Computed values

Ga2AlBSb4 (space group I-42m) by PBEsol+D3(BJ) (remark: doubtful: it includes the strain energy of another functional's geometry) → ΔH_f 0.11 eV per atom
trigonal TaV3Ge2C2 (space group P3m1) by OFR2 → ΔH_f -0.54 eV per atom